Computed values

r2SCAN+rVV10 predicts that a hafnium substitutional on tin in Ba2SnTiO6 (Fm-3m) (1 out of 4) has a calculated largest Eg near the Fermi energy of 3.172 eV and a calculated energy gap between occupied and unoccupied states of 3.172 eV.